Simulation summary

Crystal	Space group	Theory	Result
CoSi<sub>3</sub>V<sub>12</sub>	Pmmm	r2SCAN	average net Bader charge per V atom 0.50 e; average net Bader charge per Co atom -1.55 e; average net Bader charge per Si atom -1.49 e
Cm2O2Se	P-3m1	r2SCAN	Bader partial charge averaged over Cm sites 1.98 e; average net Bader charge per O atom -1.35 e; average net Bader charge per Se atom -1.26 e
Al<sub>4</sub>AuSc<sub>5</sub>	P4/mmm	r2SCAN	average net Bader charge per Sc atom 1.37 e; average net Bader charge per Au atom -1.81 e; average net Bader charge per Al atom -1.26 e
O<sub>9</sub>P<sub>2</sub>Sn<sub>2</sub>	Pnma	r2SCAN	average net Bader charge per Sn atom 2.70 e; average net Bader charge per P atom 3.89 e; average net Bader charge per O atom -1.46 e